Simulation summary

With DFT-PBEsol, we obtain for the (11-20) surface of rhombohedral MgZr intermetallic in R-3m (7.6 Å film) a γ_surf of 1.45 J m⁻².
Calculations on trigonal HgZnSeTe in P3m1 with DFT (r2SCAN) yield a cell parameter a of 4.339 Å, a cell length c of 7.116 Å, a volumetric mass density of 6.764 g cm⁻³, a ⟨dNN⟩ of 2.562 Å and a minimum nearest-neighbour distance of 2.451 Å.